Calculated properties

Within r2SCAN, Y3IrAu2In3 [P-62m, no. 189] is found to have a shear modulus of 41.3 GPa, a Young's modulus of 109 GPa, a Poisson ratio of 0.32, a density of 9.90 g/cm³, a hydrostatic bulk modulus of 99.7 GPa and a universal anisotropy index of 0.59. ilmenite-type lithium metaniobate [R-3, no. 148] was studied in r2SCAN, where its shear modulus equals 40.7 GPa, its Young's modulus equals 106 GPa, its Poisson ratio equals 0.30, its density equals 4.41 g/cm³, its hydrostatic bulk modulus equals 83.4 GPa and its universal anisotropy index equals 2.8. Experimentally, LiNbO3 (R3c) has a shear modulus of 68 GPa, a Young's modulus of 170 GPa, a Poisson's ratio of 0.25, a density of 4.63 g/cm³ (single crystal) and a bulk modulus of 112 GPa. Tb6IrI10 [P-1, no. 2] was studied in r2SCAN+rVV10, where its shear modulus equals 14.5 GPa, its Young's modulus equals 35.6 GPa, its Poisson ratio equals 0.23, its density equals 6.41 g/cm³, its hydrostatic bulk modulus equals 21.4 GPa and its universal anisotropy index equals 0.47. SrPdPtIn5 [Imm2, no. 44] was studied in r2SCAN, where its shear modulus equals 31.0 GPa, its Young's modulus equals 80.8 GPa, its Poisson ratio equals 0.30, its density equals 8.46 g/cm³, its hydrostatic bulk modulus equals 67.8 GPa and its universal anisotropy index equals 0.16. Within r2SCAN, Ti4SnSiN2 [P-6m2, no. 187] is found to have a shear modulus of 93.5 GPa, a Young's modulus of 237 GPa, a Poisson ratio of 0.27, a density of 5.73 g/cm³, a hydrostatic bulk modulus of 170 GPa and a universal anisotropy index of 0.29. Within r2SCAN, Sc4Ir5Al [P4/mmm, no. 123] is found to have a shear modulus of 85.1 GPa, a Young's modulus of 222 GPa, a Poisson ratio of 0.31, a density of 12.2 g/cm³, a hydrostatic bulk modulus of 192 GPa and a universal anisotropy index of 0.17. Within r2SCAN, Na2Mo3Te3O16 [C2, no. 5] is found to have a shear modulus of 20.7 GPa, a Young's modulus of 51.9 GPa, a Poisson ratio of 0.25, a density of 4.78 g/cm³, a hydrostatic bulk modulus of 34.8 GPa and a universal anisotropy index of 0.49. Within r2SCAN, LiPtF6 [R-3, no. 148] is found to have a shear modulus of 19.0 GPa, a Young's modulus of 45.2 GPa, a Poisson ratio of 0.19, a density of 5.46 g/cm³, a hydrostatic bulk modulus of 23.1 GPa and a universal anisotropy index of 0.90. Within r2SCAN+rVV10, C12H8Hg2I4N6 [P-1, no. 2] is found to have a shear modulus of 5.7 GPa, a Young's modulus of 14.6 GPa, a Poisson ratio of 0.29, a density of 3.88 g/cm³, a hydrostatic bulk modulus of 11.3 GPa and a universal anisotropy index of 1.8. MgNiF5 [P21/c] was studied in r2SCAN+U, where its shear modulus equals 44.2 GPa, its Young's modulus equals 110 GPa, its Poisson ratio equals 0.25, its density equals 3.76 g/cm³, its hydrostatic bulk modulus equals 68.4 GPa and its universal anisotropy index equals 1.1. Ca4SiSb [P4/mmm, no. 123] was studied in r2SCAN, where its shear modulus equals 24.5 GPa, its Young's modulus equals 60.6 GPa, its Poisson ratio equals 0.24, its density equals 2.69 g/cm³, its hydrostatic bulk modulus equals 38.6 GPa and its universal anisotropy index equals 0.34. Within r2SCAN+rVV10, ordered In0.5Al0.5I2 [P21/m, no. 11] is found to have a shear modulus of 5.3 GPa, a Young's modulus of 13.7 GPa, a Poisson ratio of 0.29, a density of 4.38 g/cm³, a hydrostatic bulk modulus of 10.9 GPa and a universal anisotropy index of 0.48. Zr2Ta3Ru [P63/mmc, no. 194] was studied in r2SCAN, where its shear modulus equals 75.2 GPa, its Young's modulus equals 198 GPa, its Poisson ratio equals 0.32, its density equals 11.9 g/cm³, its hydrostatic bulk modulus equals 179 GPa and its universal anisotropy index equals 0.09. Within r2SCAN, Ti6C3O2N [C2/m, no. 12] is found to have a shear modulus of 171 GPa, a Young's modulus of 419 GPa, a Poisson ratio of 0.22, a density of 5.15 g/cm³, a hydrostatic bulk modulus of 253 GPa and a universal anisotropy index of 0.01. Ca2Rh5AlSi2 [P4/mbm, no. 127] was studied in r2SCAN, where its shear modulus equals 64.2 GPa, its Young's modulus equals 168 GPa, its Poisson ratio equals 0.31, its density equals 7.16 g/cm³, its hydrostatic bulk modulus equals 147 GPa and its universal anisotropy index equals 0.16. Al2WO6 [P-31m, no. 162] was studied in r2SCAN, where its shear modulus equals 185 GPa, its Young's modulus equals 452 GPa, its Poisson ratio equals 0.22, its density equals 6.62 g/cm³, its hydrostatic bulk modulus equals 270 GPa and its universal anisotropy index equals 0.27. Ba2CaIn2O6 [I4/mmm, no. 139] was studied in r2SCAN, where its shear modulus equals 45.4 GPa, its Young's modulus equals 120 GPa, its Poisson ratio equals 0.32, its density equals 6.05 g/cm³, its hydrostatic bulk modulus equals 107 GPa and its universal anisotropy index equals 1.1. Ba3Ga2Si2 [Immm, no. 71] was studied in r2SCAN, where its shear modulus equals 24.6 GPa, its Young's modulus equals 60.7 GPa, its Poisson ratio equals 0.23, its density equals 4.71 g/cm³, its hydrostatic bulk modulus equals 37.7 GPa and its universal anisotropy index equals 0.61. Within r2SCAN+rVV10, CuTaPS5 [P-1, no. 2] is found to have a shear modulus of 15.9 GPa, a Young's modulus of 39.9 GPa, a Poisson ratio of 0.25, a density of 4.29 g/cm³, a hydrostatic bulk modulus of 21.9 GPa and a universal anisotropy index of 4.2. Ti3Rh2Ga3 [P-62m, no. 189] was studied in r2SCAN, where its shear modulus equals 66.1 GPa, its Young's modulus equals 173 GPa, its Poisson ratio equals 0.31, its density equals 7.47 g/cm³, its hydrostatic bulk modulus equals 150 GPa and its universal anisotropy index equals 0.21. Within r2SCAN, Ba4Ta2WO12 [R3m, no. 160] is found to have a shear modulus of 64.4 GPa, a Young's modulus of 164 GPa, a Poisson ratio of 0.27, a density of 7.87 g/cm³, a hydrostatic bulk modulus of 119 GPa and a universal anisotropy index of 0.50. Within r2SCAN+rVV10, Fe2TaS3 [P21/m, no. 11] is found to have a shear modulus of 23.3 GPa, a Young's modulus of 58.5 GPa, a Poisson ratio of 0.26, a density of 5.95 g/cm³, a hydrostatic bulk modulus of 29.2 GPa and a universal anisotropy index of 7.4. Within r2SCAN, Mg4Pt2Au [R-3m, no. 166] is found to have a shear modulus of 37.3 GPa, a Young's modulus of 98.8 GPa, a Poisson ratio of 0.32, a density of 9.08 g/cm³, a hydrostatic bulk modulus of 93.5 GPa and a universal anisotropy index of 0.04. La3NiPt2ZnSn2 [Amm2, no. 38] was studied in r2SCAN, where its shear modulus equals 35.8 GPa, its Young's modulus equals 94.9 GPa, its Poisson ratio equals 0.32, its density equals 9.52 g/cm³, its hydrostatic bulk modulus equals 89.4 GPa and its universal anisotropy index equals 0.23.